First-principles data

[HSE] MgO in Fm-3m, Pd on Mg's site, in its lowest form at each charge (remark: the supercell may bias an open shell's anisotropy; not checked against measurements): slope of the defect formation energy versus biaxial strain in the (001) plane (tensile positive) for charge state 0 = -78 meV/%, dE_f/dε (uniaxial stress ∥ [110], tensile ε > 0, q = 0) = -37 meV/%
[DD-r²SCAN] InGaZnO4 in P2/m, oxygen–zinc divacancy (V_O–V_Zn), cation-ordered structure, lowest-energy configuration for each charge state (remark: the supercell may bias an open shell's anisotropy; not checked against measurements): dE_f/dε_∥ ((001) biaxial strain, tension positive, charge state +1, E_F = E_VBM) = -116 meV/%, formation energy change per unit tensile strain under [100] uniaxial stress, q = +1, E_F at the valence band maximum = -78 meV/%
[DD-r²SCAN] baddeleyite-type HfO2, tin–vacancy defect pair (Sn_Hf–V_O), global-minimum configuration found for each charge state (remark: the supercell may bias an open shell's anisotropy; not checked against measurements): dE_f/dε_∥ ((001) biaxial strain, tension positive, charge state -1, E_F = E_VBM) = -92 meV/%, formation energy change per unit tensile strain under [100] uniaxial stress, q = -1, E_F at the valence band maximum = -64 meV/%
[HSE] α-Al2O3 in R-3c, vacancy–hydrogen defect pair (V_Al–H_i), global-minimum configuration found for each charge state (remark: the supercell may bias an open shell's anisotropy; not checked against measurements): dE_f/dε_∥ ((001) biaxial strain, tension positive, charge state -1, E_F = E_VBM) = -134 meV/%, strain derivative of the defect formation energy for uniaxial stress along [100] (tensile strain positive), charge state -1, E_F at the VBM, minimum over defect orientations = -56 meV/%, max. dE_f/dε over orientations (uniaxial stress ∥ [100], tensile ε > 0, q = -1, E_F = E_VBM) = -33 meV/%
[HSE] beta-Ga2O3, hydrogen–oxygen defect pair (H_i–O_i), global-minimum configuration found for each charge state (remark: the pair may not be bound; the supercell may bias an open shell's anisotropy; not checked against measurements): dE_f/dε_∥ ((001) biaxial strain, tension positive, charge state +2, E_F = E_VBM) = -184 meV/%, formation energy change per unit tensile strain under [100] uniaxial stress, q = +2, E_F at the valence band maximum = -35 meV/%
[DD-r²SCAN] alpha-quartz SiO2 in P3221, arsenic–fluorine defect pair (As_Si–F_i), global-minimum configuration found for each charge state (remark: the supercell may bias an open shell's anisotropy; not checked against measurements): dE_f/dε_∥ ((001) biaxial strain, tension positive, charge state +1, E_F = E_VBM) = -23 meV/%, strain derivative of the defect formation energy for uniaxial stress along [100] (tensile strain positive), charge state +1, E_F at the VBM, minimum over defect orientations = -30 meV/%, max. dE_f/dε over orientations (uniaxial stress ∥ [100], tensile ε > 0, q = +1, E_F = E_VBM) = 10 meV/%
[r²SCAN] β-Si3N4, nitrogen antisite on the silicon site (N_Si), global-minimum configuration found for each charge state (remark: the supercell may bias an open shell's anisotropy; not checked against measurements): slope of the defect formation energy versus biaxial strain in the (001) plane (tensile positive) for charge state 0 = 248 meV/%, rate of change of the formation energy with uniaxial-stress tensile strain along [100], q = 0, lowest value over orientations = 44 meV/%, maximum ∂E_form/∂ε over orientations, uniaxial tension along [100] with lateral relaxation, charge state 0 = 123 meV/%